DFT-r2SCAN gives a Ga atom (bonded to 4 O at 1.82 to 1.88 Å) in a-InGaZnO₄ (defect-free, quenched sample 4) (remark: such values missed their lab check; a learned potential made the glass) a ⁷¹Ga quadrupolar coupling constant C_Q of 16.3 MHz and a quadrupole asymmetry parameter η of 0.87.